Q: What does rMS-RPBEl give for ZrRu2Si2 (#139)?
A: The mean density of states in a window of roughly ±0.4 eV centred on E_F is 0.400 states/eV per atom.